Computed values

With r2SCAN, we obtain for TiMn2Al5 in I4/mmm an energy cost of the most favourable interchange of two atoms of different species of 0.98 eV.
With the study of a defect (r2SCAN+rVV10, against HSE06's band edges, with one trapped carrier's self-interaction removed), we obtain for interstitial N in luzonite-type In3GaAs4 in P-43m an energy of formation of the defect with the Fermi energy at the gap centre, in the growth limit that favours it of 3.81 eV and an energy to form the interstitial from its elemental reservoir at a mid-gap Fermi level of 2.78 eV.
With r2SCAN, we obtain for the (211) surface of ZrTaOs in Imma a surface formation energy of 2.6 J/m^2.
With r2SCAN+rVV10, we obtain for the (0001) MnVTe3 surface in #148 a surface formation energy of 0.5 J/m^2.
With HSE06, we obtain for Sn4SeBr6 in #8 a calculated direct gap Eg^dir of 2.48 eV.
Calculations on the (310) surface of AgC6F5 in Cmcm with r2SCAN+rVV10 yield a surface formation energy of 0.2 J/m^2.
With r2SCAN, we obtain for the (001) Hf5Hg3 surface in #123 a WF of 4.0 eV.
With r2SCAN, we obtain for the (10-11) Hf2Mn3Ni surface in #166 (slab: large) a r2SCAN-calculated adsorption energy E_ads for COOH of -2.94 eV, a r2SCAN-calculated adsorption energy E_ads for HCOO of -4.02 eV and a r2SCAN adsorption energy difference (COOH minus HCOO) of 1.081 eV.